baddeleyite-type HfO2, Te_O, O sublattice position coordinated by 4 Hf atoms, mean separation 2.20 Å, total spin magnetization 0 μB (charge state +6), 1 μB (charge state +5) by HSE (remark: it has rearranged away from the named sites; one charge is never the lowest (negative U); an unsure charge correction; the host also self-traps holes; such energies were too low in their lab check) => optical ionization energy (vertical) for hole detrapping from charge +6 3.48 eV